DFT results

Compound, Case, Theory, Remark, Quadrupole coupling C_Q of ⁶⁷Zn [MHz]
amorphous InGaZnO₄ with a low mass density of 4.75 g cm⁻³, "Zn atom (bonded to 4 O; 2.66 Å from the defect) at interstitial H (charge -1; as H on metal; nearest metals Ga at 1.6 Å, In at 2.3 Å, Zn at 2.7 Å, Ga at 3.0 Å and Ga at 3.0 Å)", LAK on r²SCAN geometries, such values missed their lab check; a learned potential made the glass; usually not the lowest form at this charge; includes a lasting rearrangement of the glass, -15.1